Simulation summary

- δ-CsPbI3 (space group #62), +2.4% shear, axes [001] and [010]: DFT (PBEsol) mean nearest-neighbour distance 3.287 Å, d_min(I–first shell) 3.079 Å, maximum first-shell I–neighbour separation r_max 3.336 Å